DFT results

- RbLiH<sub>2</sub>Br<sub>2</sub>Cl<sub>2</sub> (space group C2), uniaxial ε_[010] = +2.4%, ε<sub>⊥</sub> = 0: HSEsol theoretical minimum vertical band gap 5.569 eV